Calculated properties

When MnPd<sub>2</sub>Pt<sub>9</sub> (P4/mmm) is calculated with AM05 (remark: doubtful: it includes the strain energy of another functional's geometry), the formation energy is -0.12 eV/atom.
Experimentally, NpAs2 (P4/nmm) has an ordered moment of 1.45 μB (single crystal, for Np, ferromagnetic phase below 18 K, moments along c, neutron diffraction). When neptunium diarsenide (NpAs<sub>2</sub>) (Cmce) is calculated with PBEsol+SOC, the density of states within about 0.4 eV of the Fermi level is 1.696 states/eV per atom, the largest spin moment on one atom is 2.990 μB and the largest orbital moment on one atom, in size is 2.751 μB.
In experiments on AgAlSnSe4 (tetragonal), the band gap is 1.85 eV. When AgAlSnSe<sub>4</sub> (I-4) is calculated with DFT-HSE06, the calculated band gap is 2.18 eV.
We ran GW (G0W0@r2SCAN) on antifluorite potassium hexachlororhenate (Fm-3m) (remark: not the ground state) and found that its calculated band gap is 3.65 eV.
When Fe<sub>2</sub>Au<sub>5</sub>Si (Pbam) is calculated with DFT-PBEsol (remark: not the ground state), the density of states within about 0.4 eV of the Fermi level is 0.892 states/eV per atom, the spin polarisation near the Fermi level is -65.07 %, the shear modulus (Hill average) is 20.29 GPa, the Young's modulus (Hill average) is 58.40 GPa, the largest spin moment on one atom is 2.924 μB and the Poisson's ratio (Hill average) is 0.439.
We ran MACE-MPA-0 (machine-learned potential) on CeN (Fm-3m) (-0.5% biaxial strain in the (111) plane) and found that its energy relative to the unstrained cell is 0.685 meV/atom and its mean in-plane stress, positive in tension is -1.370 GPa.
We ran DFT-HSE06 on ZrSnS4 (P-4m2) (-1% uniaxial strain along [001]) and found that its calculated band gap is 1.81 eV.
When Ti6ZnBi2 (P-62m) is calculated with SevenNet-0 (machine-learned potential), the lowest optical phonon at the zone centre (negative if imaginary) is 76.20 cm⁻¹.
When NbMn<sub>3</sub>Te<sub>4</sub> (P-43m) is calculated with PET-OMat-S (machine-learned potential), the shear modulus (Hill average) is 5.71 GPa, the Young's modulus (Hill average) is 15.83 GPa, the elastic constant C11 is 29.46 GPa, the elastic constant C12 is 20.20 GPa, the elastic constant C44 is 6.56 GPa and the Poisson's ratio (Hill average) is 0.387.
When Ca6Sc2O (Fm-3m) is calculated with DFT-HSE06, the volume is 31.4 Å³/atom.
When Co<sub>2</sub>Ga<sub>2</sub>S<sub>5</sub> (P6<sub>3</sub>/mmc) is calculated with r2SCAN+rVV10, the magnetic moment is 0.22 μB/atom.
We ran EAM (force field) on TaAg<sub>8</sub> (I4/mmm) (at p = 2 GPa) and found that its volume is 17.4 Å³/atom.
We ran DFT-r2SCAN on Ir<sub>3</sub>Ge<sub>4</sub> (R-3m) and found that its formation energy is -0.26 eV/atom.
When BaLi<sub>2</sub>HfSe<sub>4</sub> (I-42m) is calculated with DFT-r2SCAN, the formation energy is -1.69 eV/atom.
When LaFeSi (P4/nmm) (-3% (100) biaxial strain) is calculated with DFT (LDA), the density of states within about 0.2 eV of the Fermi level is 0.877 states/eV per atom.
We ran BEEF-vdW on TaPt<sub>2</sub>Ni (I4/mmm) (+3% uniaxial deformation along [001]) and found that its volume is 15.1 Å³/atom.